1. monoclinic ordered Hf₀.₅Zr₀.₅O₂ (space group Pc), W replacing Hf (W_Hf), net spin 0 μB at charge +2 and 1 μB at charge +1: HSE06 + one-dimensional multiphonon theory (remark: other routes probably dominate; such values missed their lab check badly, and real capture can be far faster) direct multiphonon-emission cross section for conduction-band electron capture at 300 K, q = +2 4.7e-21 cm², direct multiphonon-emission cross section for conduction-band electron capture at 150 K, q = +2 1.6e-21 cm², direct multiphonon-emission cross section for conduction-band electron capture at 450 K, q = +2 2.4e-20 cm², direct multiphonon rate coefficient for electron capture at T = 300 K into the defect with initial charge q = +2 4.1e-14 cm³/s, activation energy of the electron capture cross-section near 300 K, charge state +2 0.08 eV
2. W(110) (clean surface), reaction Mo(MeCp)(CO)2(NO) → O* + C8H7MoNO2* (Mo(MeCp)(CO)2(NO) = dicarbonyl(methylcyclopentadienyl)(nitrosyl)molybdenum) at a full inhibitor layer of acetylacetone (enol) (bound by Hacac → C5H7O2* + ½ H2; 2.7 per nm²), 1.48 nm² cell: r2SCAN+rVV10 (remark: not checked against measurements; the top may be a constrained point on the way into the layer) TS energy relative to separated reactants 0.23 eV
3. reaction Ru(acac)3(g) + 6 Al(C2H5)3(g) → RuAl6(s) + 3 CH3CHCHC(CH3)O(g) + 27/2 C2H4(g) + 9/2 C2H6(g) + 3 H2O(g), acac: acetylacetonate: r2SCAN+rVV10//rev-vdW-DF2 (remark: this method missed its lab check, putting depositions too far uphill) ZPE-uncorrected reaction energy (electronic energies only) 6.59 eV, Gibbs free energy of reaction at 200 °C and 1 bar partial pressure of each gas -5.40 eV, Gibbs free energy of reaction at 300 °C and 1 bar partial pressure of each gas -7.71 eV, Gibbs free energy of reaction at 400 °C and 1 bar partial pressure of each gas -9.98 eV
4. atomic O adsorbed on bare Ta(110), coverage 0.81 per nm²: r2SCAN+rVV10 (remark: this method missed its lab check) adsorption energy (negative if bound) -8.25 eV, adsorption energy per half O₂ molecule consumed, free O₂ as reference -5.42 eV
5. hydrolytic Si–N scission by liquid H2O in a Si(NH₂)₃-NHSiF₃ cluster representing silicon nitride, 3 further explicit waters, in pure water, associative path: ωB97M-V/SMD//B3LYP-D4 (remark: this method missed its lab check) relative Gibbs energy of the pre-reactive complex (25 °C, separated reactants as zero) 15.2 kJ/mol, Gibbs free energy of the first transition state (Si-O bond formation) relative to the separated reactants at 25 °C 82.4 kJ/mol, free energy of intermediate 1 (adduct) at 25 °C with respect to the separated reactants 76.9 kJ/mol, ΔG of the second intermediate vs. separated reactants (adduct, 25 °C) 4.1 kJ/mol, ΔG(TS3, Si–N cleavage) vs. separated reactants at 25 °C 74.5 kJ/mol, ΔG(separated reactants → product complex) at 25 °C -43.6 kJ/mol
6. a-InGaZnO (In:Ga:Zn = 4:2:3), O atom (bonded to 4 In; 2.63 Å from the defect) at an O vacancy (charge 0; the missing O was bonded to 3 In and 1 Zn; nearest metals In at 1.7 Å, In at 2.1 Å, Zn at 2.4 Å, In at 2.7 Å and Zn at 3.1 Å): r²SCAN (remark: not checked against measurements; a learned potential made the glass; it may ionize in a larger cell; with the core hole its sign may differ) O 1s XPS binding energy shift (initial-state approximation) referenced to the mean of all O sites in the defect-free film 0.03 eV, initial-state O 1s core-level shift (CLS) from the same atom's binding energy in the pristine structure 0.20 eV
7. cubic AlNi (space group Pm3̄m), in hydrostatic tension: r²SCAN (remark: past the first instability in r2SCAN) change in volume at 10% average linear strain 33.1 %, change in volume at 12% average linear strain 40.5 %, change in volume at 14% average linear strain 48.2 %, change in volume at 16% average linear strain 56.1 %, change in volume at 18% average linear strain 64.3 %, change in volume at 20% average linear strain 72.8 %
8. cristobalite-like GeSe2 (space group I-42d), H on Se's site, with the pure elements as reservoirs: HSE06 (remark: not checked against measurements) formation energy for EF in the middle of the band gap 1.35 eV, most stable charge state with the Fermi level at midgap -1 e, defect formation energy of the +1 charge state for EF at the valence band edge 0.62 eV, defect formation energy of the 0 charge state for EF at the valence band edge 1.58 eV, defect formation energy of the -1 charge state for EF at the valence band edge 2.58 eV
9. an O vacancy near the interface of amorphous SiO2 on amorphous InGaZnO4, 0.7 Å into the amorphous InGaZnO4 from interface 2: r²SCAN (remark: one site in one model; one charge is only metastable; a lower structure may be missing; the same calculation in HSE06 missed its lab check) (+2/+1) charge transition level above the a-InGaZnO₄ VBM 3.74 eV
10. gaseous GeH3Br, name: bromogermane: ωB97X-D3(BJ) zero-point energy 0.669 eV, minimum harmonic frequency ω_min 321 1/cm, highest vibrational frequency in the harmonic approximation 2220 1/cm
11. the gas-phase dissociative electron attachment e⁻ + NMe2Pr → (CH3)2NCH2CH2⁻ + CH3, parent molecule: N,N-dimethylpropylamine: ωB97M-V//ωB97X-D3(BJ) (remark: not checked against measurements) reaction threshold energy from thermochemistry at 0 K 3.57 eV
12. polar orthorhombic ZrO₂ (space group 29) with cation-site Ca at 3.12% and compensating O vacancies on 1.56% of the O sublattice, (111) film at +2% biaxial strain, one quasi-random Zr31CaO63 cell, single domain, axis 1 the long one and 3 along the polarization as counted from fluorite: r2SCAN+rVV10 (remark: not checked against measurements) elastic constant C44 72 GPa, elastic constant C55 60 GPa, elastic constant C66 92 GPa
13. the gas-phase reaction Ir(CH2CHCHCH2)Cp → IrCp + CH2CHCHCH2: optB88-vdW//PBE0-D3(BJ) (remark: not checked against measurements) ΔH_rxn at 298 K 429.9 kJ/mol
14. silicon (space group Fd-3m) substitutionally doped with arsenic to 3.9×10²⁰ atoms/cm³ (0.781 atomic percent), periodic array of neutral dopants, at the undoped r2SCAN lattice, no spin-orbit coupling: HSE06 on r2SCAN geometries (remark: not checked against measurements) impurity scattering potential for electrons (rms matrix element times cell volume) at q = 0.58 Å⁻¹ and 0.04 eV from the conduction band edge 35 eV Å³
15. gaseous OsO2F2⁺, doublet, cation of: difluorodioxoosmium: ωB97X-D3(BJ) zero-point energy 0.311 eV, minimum harmonic frequency ω_min 184 1/cm, highest vibrational frequency in the harmonic approximation 1150 1/cm
16. NO adsorbed on Si-terminated ZrSi2(021) (axes c < a < b): r2SCAN+rVV10//rev-vdW-DF2 (remark: the same calculation in rev-vdW-DF2 missed its lab check; the surface itself rearranges) adsorption energy E_ads (negative = bound) -2.88 eV, formation energy relative to NH₃(g), H₂O(g) and H₂(g) 1.58 eV
17. Ti(HN(CH3)2)(N(CH3)2)(NH2)Cp adsorbed on N/Ti-terminated TiN(100): RPBE//rev-vdW-DF2 (remark: the same calculation in rev-vdW-DF2 missed its lab check) formation energy (reference phases: Ti(s), CH₄(g), NH₃(g), H₂(g)) 10.31 eV
18. rutile-structured TiO₂ with 2 aluminum substituted for titanium and 1 missing oxygen atom per 8 formula units, lowest arrangement found, (101) film strained 50% of the way to the lattice of RuO2, space group P1: PBEsol (remark: not checked against measurements) theoretical band gap Eg 2.18 eV
19. La,Si-codoped t-HfO₂ (P42/nmc) with 6.25% La and 3.12% Si on the cation sublattice and 1.56% of O sites vacant for charge compensation, stress-free, one quasi-random Hf29La2SiO63 cell: r2SCAN+rVV10 (remark: the tetragonal cell is distorted, and is tetragonal only on average) crystallographic density 10.024 g/cm^3
20. structurally amorphous W₄₅B₃₀N₂₅, melt-quenched, atoms at rest: LDA + Kubo-Greenwood on PBEsol geometries (remark: the same calculation in r2SCAN missed its lab check on glasses; some light atoms bonded to each other; a learned potential made the glass) residual (temperature-independent) part of the resistivity 229 μΩ·cm
21. reactant complex of the gas-phase reaction Hf(CH3)2Cp2 + Si(O)(OSiH3)3 → Hf(CH2)(CH3)Cp2 + Si(OH)(OSiH3)3, doublet; second reactant: a molecular model of a non-bridging oxygen, which is an Si-O radical; surface modeled: silica: PBE0-D3(BJ)//ωB97X-D3(BJ) (remark: not checked against measurements) H_rel (298 K, separated reactants as zero) -49.4 kJ/mol
22. a-InGaZnO (In:Ga:Zn = 5:1:3), Zn atom (bonded to 4 O at 1.90 to 1.99 Å), defect-free, quenched sample 1: r²SCAN (remark: such values missed their lab check; a learned potential made the glass) ⁶⁷Zn C_Q -15.5 MHz, asymmetry parameter of the nuclear quadrupole interaction 0.77
23. gas-phase reaction cyclo[CH(CH2CH3)CH2CH2CH2CH2CH2] → cyclo[C(CH2CH3)CH2CH2CH2CH2CH] + H2: ωB97M(2)//ωB97M-V (remark: the same calculation in ωB97M-V missed its lab check on main-group barriers) ΔH‡(298 K), single step 449.9 kJ/mol
24. amorphous Al₂O₃ film on amorphous InGaZnO₄, Zn atom (bonded to 4 O at 1.92 to 2.06 Å; 6.7 Å into the amorphous InGaZnO4 from the interface) in a stack: HSE06 ΔSCF (remark: atoms' shifts narrowly missed their lab check; one small model of the interface) Zn 2p core-level shift with respect to the mean binding energy in the a-InGaZnO₄ interior -0.03 eV
25. (101̄5)[12̄10] STGB in hcp Os: RPBE (remark: the same calculation in r2SCAN missed its lab check) grain boundary energy per unit area 2.086 J/m2
26. SiCl4 adsorbed on bare α-MoO3(010), coverage 0.77 per nm², intact: HSE06-D3//r2SCAN+rVV10 (remark: not checked against measurements) adsorption energy (negative if bound) -0.42 eV
27. (101̄0) surface of fluorinated wurtzite-type ZnO, 11.9 F atoms/nm², ligand transfer F* + TiCl4 → Cl* + TiFCl3, which hands Cl to a top Zn atom (originally bonded to 4 F and 1 O), 1.34 nm² cell: r2SCAN+rVV10 (remark: not checked against measurements; the surface is metastable, as it has a lower form) ΔE_rxn (separated reactants → separated products) -0.79 eV, energy change from the separated reactants to the products as adsorbed, desorption not included -0.77 eV
28. gas-phase dissociative ionization e⁻ + Sn(tBu)(NMe2)3 → Sn(tBu)(NMe2)2⁺ + NMe2 + 2 e⁻: B2GP-PLYP-D3(BJ)//ωB97X-D3(BJ) (remark: not checked against measurements) reaction threshold energy from thermochemistry at 0 K 8.34 eV
29. Si, Se substitutional (Se_Si), charge +1, 1 unpaired electron, no free-carrier scattering, 1e20 defects/cm³: HSE06 (partly with r2SCAN force constants) + T-matrix and Boltzmann transport (remark: the same calculation in r2SCAN missed its lab check on dopants that give free carriers; leaves out scattering by the defect's spin or reorientation; from a small supercell, whose images affect the defect strongly) mean defect-induced phonon scattering rate at 1 THz 0.32 ns⁻¹, mean defect-induced phonon scattering rate at 1.5 THz 1.9 ns⁻¹, mean defect-induced phonon scattering rate at 2 THz 8.5 ns⁻¹, mean defect-induced phonon scattering rate at 3 THz 230 ns⁻¹, mean defect-induced phonon scattering rate at 4 THz 150 ns⁻¹, mean defect-induced phonon scattering rate at 6 THz 140 ns⁻¹
30. pair of neutral S and Xe atoms in vacuum, lowest electronic state found, head-on collision, by centre-of-mass energy: scalar-relativistic Hartree-Fock (remark: not checked against measurements) distance of closest approach at 1 eV 2.727 angstrom, distance of closest approach at 3 eV 2.113 angstrom, distance of closest approach at 10 eV 1.736 angstrom, distance of closest approach at 30 eV 1.459 angstrom, distance of closest approach at 100 eV 1.146 angstrom, distance of closest approach at 300 eV 0.848 angstrom
31. wurtzite InN (space group P63mc), Sn on In's site, charge +1, no free-carrier scattering, 1e20 defects/cm³, averaged over directions: PBEsol (partly with r2SCAN force constants) + T-matrix and Boltzmann transport (remark: the same calculation in r2SCAN missed its lab check on dopants that give free carriers; the host's gap nearly or wholly closes in this functional) κL (300 K, defect mass perturbation only) 112 W/(m K)
32. W_S in free-standing monolayer 2H-WS₂: rev-vdW-DF2 (remark: such values missed their lab check) ε(+/0) − Ev 0.60 eV, donor ionization energy (+/0) 1.27 eV, ε(+1/0) vs. vacuum -5.33 eV, acceptor ionization energy (0/−) 1.72 eV, Ec − ε(0/−) 0.15 eV, ε(0/-1) vs. vacuum -4.21 eV